DFT results

When a (110)-cut slab of PdNi<sub>4</sub> (~8 Å thick ({210} of the parent cubic lattice), outermost Ni replaced by Co) is calculated with DFT-r2SCAN, the workfunction is 4.33 eV.

When the (10-10) surface plane of Mg<sub>3</sub>PdGa<sub>2</sub>Al<sub>3</sub> in #189 (5.9 Å slab) is calculated with DFT-r2SCAN, the D(E) averaged from about 0.2 eV below to about 0.2 eV above E<sub>F</sub> is 0.413 states/eV per atom.

When the (100) surface plane of InGa<sub>4</sub>Sb<sub>5</sub> in #82 (14.7 Å slab) is calculated with DFT-HSE06, the calculated E<sub>gap</sub> is 1.09 eV.

We ran r²SCAN+rVV10 on Fe substituting for Mn in RbK2Mn2F7 in I4/mmm (1 in 4) (remark: not the ground state) and found that its net spin magnetisation per cell is 19 Bohr magnetons and its largest local magnetic moment (spin contribution) is 4.396 Bohr magnetons.

We ran HSE06+D3(BJ) on Hf substituting for Ti in 1T-TiSe2 in P-3m1 (25% Hf) and found that its D(E) averaged from about 0.4 eV below to about 0.4 eV above E<sub>F</sub> is 0.128 states/eV per atom.

We ran DFT-PBEsol on NiCo in #10 and found that its formation energy from the elements is 0.00 eV per atom.

When the Ru<sub>Ge</sub> defect in α-PbO2-type GeO<sub>2</sub> (substituted fraction x = 1/8) is calculated with DFT-r2SCAN (remark: doubtful), the largest local magnetic moment (spin contribution) is 1.239 Bohr magnetons.

We ran EV93 on the Si<sub>Sb</sub> defect (site 3 of 4) in In<sub>3</sub>Al<sub>2</sub>AsSb<sub>4</sub> in #5 (substituted fraction x = 1/12) and found that its calculated largest spacing between adjacent energy levels near the Fermi level is 0.648 eV and its calculated energy gap between occupied and unoccupied states is 0.000 eV.

We ran DFT-PBEsol on the Hf<sub>Ti</sub> defect in B19 TiAu martensite (substituted fraction x = 1/16) and found that its D(E) averaged from about 0.4 eV below to about 0.4 eV above E<sub>F</sub> is 1.055 states/eV per atom, its spin polarisation near the Fermi level is 8.78 %, its net spin magnetisation per cell is 8.477 Bohr magnetons and its largest local magnetic moment (spin contribution) is 0.566 Bohr magnetons.

When chalcopyrite CdGeP2 in I-42d is calculated with DD-RSH-CAM, the calculated largest spacing between adjacent energy levels near the Fermi level is 1.634 eV and the calculated energy gap between occupied and unoccupied states is 1.634 eV. Experiment gives it a band gap of 1.8 eV (chalcopyrite, 298 K).

We ran HSE06+D3(BJ) on Si substituting for As (6-fold site) in As2SSe2 in C2/m (1 in 12) (remark: doubtful: it includes the strain energy of another functional's geometry) and found that its substitution energy E<sub>sub</sub> is -0.35 eV.

We ran DFT-r2SCAN on the Bi<sub>Hg</sub> defect (site 1 of 2) in Cd<sub>2</sub>HgTe<sub>3</sub> in #8 (substituted fraction x = 1/6) and found that its a-axis length is 17.29 angstrom, its b-axis length is 4.688 angstrom, its unit-cell parameter c is 11.10 angstrom, its doped-site bond distance d<sub>avg</sub>, averaged over the 4 nearest neighbours is 3.055 angstrom and its volumetric strain based on volume per atom is 2.166 %.

We ran N12 on Zr<sub>4</sub>FeGa in #124 (remark: doubtful: it includes the strain energy of another functional's geometry) and found that its formation energy from the elements is -0.34 eV per atom.

We ran HSE12s on the (11-20) surface plane of TaTi<sub>2</sub>O<sub>6</sub> in #162 (9.9 Å slab) and found that its calculated E<sub>gap</sub> is 1.83 eV.

We ran r²SCAN+rVV10 on a free-standing 2D crystal of HfZr<sub>2</sub>S<sub>6</sub> in #148 (1L) and found that its electron affinity (EA) is 5.21 eV.

We ran DFT-HSE06 on the O<sub>F</sub> defect in AgCrTeF<sub>2</sub> in #10 (substituted fraction x = 1/12) and found that its D(E) averaged from about 0.4 eV below to about 0.4 eV above E<sub>F</sub> is 0.145 states/eV per atom, its spin polarisation near the Fermi level is 45.32 %, its net spin magnetisation per cell is 19.55 Bohr magnetons and its largest local magnetic moment (spin contribution) is 2.983 Bohr magnetons.